First-principles data

optB86b-vdW predicts that a van der Waals stack of 5 WSe2 sheets in the order AbA, CaC, AcA, CbC, BcB (bottom-up stacking notation, uppercase anions) (remark: not checked against measurements) has a lattice constant (fixed at the lone layer's) of 3.297 Å, an interlayer binding energy (per interface) of 25.13 meV/Å², an electrostatic potential step (vacuum above minus below) of -0.1 mV and an out-of-plane 2D polarization (positive upward) of -0.001 pC/m.